| Crystal | System | Functional | Remark | Result |
|---|---|---|---|---|
| clean tungsten (110) surface | reaction MoO2(acac)2 → C10H13MoO6* + H* (by C-H scission; MoO2(acac)2 = bis(acetylacetonato)dioxomolybdenum) at a full inhibitor layer of acetic acid (bound by AcOH → C2H3O2* + ½ H2; 7.4 per nm²), 1.48 nm² cell | r2SCAN+rVV10 | not checked against measurements; from a constrained structure, not a true saddle; the inhibitors move aside, over an unknown barrier | transition-state energy (relative to the separated reactants) 3.01 eV; activation barrier (from the adsorbed state) 3.83 eV; shift of the transition-state energy by the inhibitor (inhibited less uninhibited surface, each at its best site) 9.32 eV |
| amorphous HfO2 surface with an OH density of 6.7 nm⁻² | reaction O-H* + HfCpCl3 → O-Hf(C5H5)Cl2* + HCl (HfCpCl3 = trichloro(cyclopentadienyl)hafnium) at a full inhibitor layer of butanethiol (bound by BuSH + OH* → C4H9S* + H2O; 3.3 per nm²), less one molecule per cell,, 1.19 nm² cell | r2SCAN+rVV10 | not checked against measurements; one patch of a glass that a learned potential made | transition-state energy (relative to the separated reactants) -0.59 eV; activation barrier (from the adsorbed state) 0.90 eV; shift of the transition-state energy by the inhibitor (inhibited less uninhibited surface, each at its best site) 0.62 eV; reaction energy (from the separated reactants to the adsorbed products) -0.77 eV; reaction energy (from the separated reactants to the separated products) -0.48 eV |